With SevenNet-l3i5 (machine-learned potential), we obtain for YZr5In6 in Immm a bulk modulus B_0 of 93 GPa.